Computed values

r2SCAN meta-GGA gives a Ga atom (bonded to 4 O; 3.44 Å from the defect) at an O vacancy holding one H (charge +1; as H on metal; the missing O was bonded to 2 In and 2 Zn; nearest metals Zn at 1.8 Å, In at 2.2 Å, Zn at 2.6 Å, In at 3.1 Å and Ga at 3.1 Å) in amorphous In-Ga-Zn oxide (In:Ga:Zn = 3:1:1) (remark: not checked against measurements; a learned potential made the glass; without the cell's charged background, about 0.2 eV higher per unit of positive charge; with the core hole its sign may differ) an initial-state ΔBE(Ga 1s) vs. the Ga mean in the defect-free film of 0.04 eV and an initial-state chemical shift of the Ga 1s XPS binding energy from the same atom's defect-free value of -0.06 eV.
r²SCAN+rVV10//rev-vdW-DF2 predicts that the elementary step *CHNH2 → *CHNH + *H on the Ni/Si-terminated (010) facet of NiSi in the cell setting with b < a < c (remark: not checked against measurements) has a reaction energy at infinite separation of the adsorbed species of -0.25 eV.